First-principles data

Crystal, Space group, observed, Functional, Aggregate compressional wave velocity VP [km/s], Polycrystalline shear wave velocity [km/s], Debye temperature from elastic constants [K]
TiPdPb, "F-43m, cubic", -, PET-OMAD-S (machine-learned potential), 4.058, 1.995, 244.9
Zr6PtPd, Pm-3, -, EAM (force field), 4.077, 1.490, 180.6
Y2ScRh3Ni3In3, "Imm2, orthorhombic", -, PBEsol, 4.417, 1.786, 235.8
Nb5VMo2, C2, -, r2SCAN, 5.337, 2.120, 279.2
Na2HgSnSe2S2, "C2, monoclinic", -, PBEsol, 2.813, 1.240, 136.7
Re2S2TeSe, Imm2, -, PBEsol, 4.119, 2.328, 285.3
InAl4As3P2, Imm2, -, r2SCAN, 6.060, 3.425, 399.6
TiNbAl2, Pmn21, -, PBEsol, 6.851, 3.828, 502.4
Ti2Ta5W, "C2, monoclinic", -, PBEsol, 4.362, 2.090, 271.8
Ta2WTi, "F-43m, cubic", -, PET-OMAD-S (machine-learned potential), 3.808, 1.368, 181.2
double perovskite Ba2MgTeO6, -, -, PET-OMAD-S (machine-learned potential), 5.918, 3.480, 480.5
Ba4TlIn3Sb4, "Cm, monoclinic", -, PBEsol, 3.097, 1.761, 175.7
Ta2WN3, "R32, rhombohedral", -, r2SCAN, 6.560, 3.748, 564.2
ZnGa2STe2Se, "P1, triclinic", -, PBEsol, 3.675, 2.107, 235.4
Ba2MgSeO6, "Fm-3m, cubic", -, PET-OMat-S (machine-learned potential), 5.979, 3.409, 477.6
CaLiScIn, "F-43m, cubic", -, PET-OMAD-S (machine-learned potential), 4.566, 2.670, 306.1
Ti3Nb3W2Al4, "I4/mmm, tetragonal", -, HSE06, 5.577, 2.643, 349.1
LiAlGe, "F-43m, cubic", -, AM05, 6.321, 4.025, 503.6
ordered RuAl0.25Ga0.75, "Im-3m, cubic", -, PBEsol, 6.094, 3.277, 459.6
Li3BaSr2P3, R32, -, PBEsol, 4.867, 2.880, 335.4
Mg3La3CuAu2Zn3, "Imm2, orthorhombic", -, PBEsol, 3.610, 1.724, 208.4
Li6AsO5I, F-43m, -, SevenNet-l3i5 (machine-learned potential), 5.382, 3.076, 437.3
GaAlBP3, "C2221, orthorhombic", -, PBEsol, 7.703, 4.536, 583.4
In3GaAl2P4As2, "Cm, monoclinic", -, SevenNet-l3i5+D3(BJ) (machine-learned potential), 5.016, 2.765, 319.9
NbTiMo4, "Cmmm, orthorhombic", -, PBEsol, 6.288, 3.330, 443.1
ZrV5Au2, "P-4m2, tetragonal", -, PBEsol, 5.141, 2.538, 344.0
MgGa2SeS2Te, P1, -, PBEsol, 3.888, 2.151, 244.2
Ta5NbC4, P4/m, -, PBEsol, 5.890, 3.275, 476.6
Hf6Sc2In, "Immm, orthorhombic", -, PBEsol, 3.823, 2.068, 246.8
calcium fluoride, "Fm-3m, cubic", "longitudinal speed of sound 6.667 km/s (fluorite, 298 K, Hill average of single-crystal constants, pulse ultrasonic), transverse speed of sound 3760 m/s, or 3.76 km/s, Debye temperature 470 K (fluorite)", r2SCAN, 6.855, 3.738, 521.4
Zn2Cd2SSe2Te, "Cm, monoclinic", -, PBEsol, 3.903, 1.939, 220.3
Y4GaSi3, "Cm, monoclinic", -, HSE06, 6.125, 3.774, 441.4